Simulation summary

| Crystal | System | Method | Remark | Ionisation energy (vertical) [eV] | Adiabatic IE [eV] | VEA [eV] | EA_ad [eV] | VDE of the anion [eV] |
|---|---|---|---|---|---|---|---|---|
| gaseous AsO2(OH) | name: hydroxodioxoarsenic | r²SCAN-D4//ωB97X-D3(BJ) | not checked against measurements | 11.69 | 11.36 | 0.89 | 2.44 | 3.37 |